When the second intermediate in the aqueous cleavage of the Sn-O bond of Sn(CH3)2(OH)-OSn(OH)2CH3 (a cluster model of a tin-oxo resist) by HF2⁻ (3 further explicit waters, etchant at 1 mol/L, a path on which the metal first binds the new group; at this point: with the bond whole and a new group other than water on the metal) is calculated with B3LYP-D4/C-PCM, the length of the Sn–O bond to the leaving group is 2.021 Å.

When an O atom (neighbours In at 2.04 Å (which has 5 O), In at 2.11 Å (5 O), In at 2.14 Å (5 O); 2.62 Å from the defect) at an O vacancy (charge +2; the missing O was bonded to 4 In; nearest metals In at 2.1 Å, In at 2.4 Å, In at 2.4 Å, In at 2.7 Å and In at 3.6 Å) in amorphous In-Ga-Zn-O (In:Ga:Zn = 10:1:1) is calculated with HSE06 on r²SCAN geometries (remark: such values missed their lab check; a learned potential made the glass), the oxygen-17 quadrupolar coupling C_Q is 4.56 MHz and the quadrupole asymmetry parameter η is 0.82.

We ran RPBE at r²SCAN's lattice on P on Te's site next to interstitial H in zinc-blende CdTe (F-43m) (charge 0, C3v symmetry, local vibrational mode: the 3rd highest of 4, 2-fold degenerate) (remark: the structure may be metastable in r2SCAN) and found that its harmonic frequency calculated in the 64-atom host supercell with one k-point is 288 cm-1.

We ran ωB97M-V//r²SCAN+rVV10 on the reaction Ga* + 3 F* + 2 HBr(g) → Ga vacancy + GaFBr2(g) + 2 HF(g) at a top Ga atom (originally bonded to 5 F) on GaF3(01-12) surface at its five-coordinated site (cell area 2.01 nm²) (remark: r2SCAN+rVV10 missed its lab check on which materials etch) and found that its net reaction energy per atom removed is 3.45 eV.

When an O atom (bonded to 1 In, 1 Ga and 1 Zn; 1.76 Å from the defect) at interstitial H (charge -1; as a hydroxyl; nearest metals Zn at 2.4 Å, Ga at 2.4 Å, In at 2.6 Å, In at 2.8 Å and Zn at 3.0 Å) in amorphous In-Ga-Zn oxide (In:Ga:Zn = 2:1:3) is calculated with r²SCAN (remark: such values missed their lab check; a learned potential made the glass; metals trap two of the electrons, and in HSE06 such forms are almost never as stable as charge +1), the oxygen-17 quadrupolar coupling C_Q is 3.86 MHz and the quadrupole asymmetry parameter η is 0.69.

We ran HSE06 on r²SCAN+rVV10 geometries on Hf0.5Zr0.5O2 (polar orthorhombic, No. 29) doped with Ge and Ti on 6.25% and 6.25% of the cation sites respectively (unstressed, a single quasi-random Hf14Zr14Ge2Ti2O64 supercell, uniform P reversal in which polar and spacer layers trade places) (remark: another path to the same state is lower) and found that its calculated band gap E_g (at the transition state) is 5.10 eV.

When a free-standing (101) slab of tetragonal (P42/nmc) ZrO2 with 6 cation layers (Miller indices referred to the 3.6 × 3.6 × 5.2 Å cell, unpassivated, 1 Hf_Zr per 45 Å² surface cell, dopants in the second cation layer) is calculated with PBEsol on r²SCAN+rVV10 geometries (remark: the same calculation in r2SCAN+rVV10 missed its lab check), the segregation energy from the film's middle (negative if favorable) is -0.008 eV per Hf.

We ran r²SCAN on the Σ5 (310)[001] symmetric tilt grain boundary in bcc Mo (strained perpendicular to the boundary plane at 0 K, in-plane lattice constants frozen, 52-site cell, smallest lateral dimension 5.2 Å, interboundary distance 13 Å, ENCUT 520 eV, strain from the clean-bicrystal length) (remark: not fully relaxed) and found that its distance from the center of the largest void to the nearest nucleus at 12% strain is 2.8 Å and its largest in-plane relative displacement of adjacent atoms at 12% strain is 0.9 Å.